| Crystal | Case | Theory | d(Mn–C) of the breaking bond [Å] | MBO(Mn–C) for the breaking bond | d(H–S) of the breaking bond [Å] | MBO(H–S) for the breaking bond | Forming Mn–S bond length [Å] | Mn–S Mayer bond order (forming bond) |
|---|---|---|---|---|---|---|---|---|
| transition state of the gas-phase protolysis MnCp2 + CH3SH → Mn(CH3S)Cp + CpH | sextet path | ωB97X-D3(BJ) | 2.47 | 0.67 | 1.67 | 0.46 | 2.41 | 0.66 |